DFT results

r2SCAN+D3(BJ) run on rhombohedral TaSeS (space group R3m), ordered R3m structure with 30% unlike-atom pairs finished: cell parameter a = 3.383 angstrom, c-axis lattice parameter = 75.09 angstrom, D_calc = 7.816 g/cc, mean NN distance = 2.530 angstrom
GGA-PBEsol run on tetragonal Fe4Pt6CoNi (space group P4/mmm), at 8 gigapascals finished: cell parameter a = 2.653 angstrom, c-axis lattice parameter = 43.77 angstrom, D_calc = 16.30 g/cc, mean NN distance = 2.610 angstrom, d_min(Ni–first shell) = 2.599 angstrom, largest Ni–ligand distance in the first coordination shell = 2.653 angstrom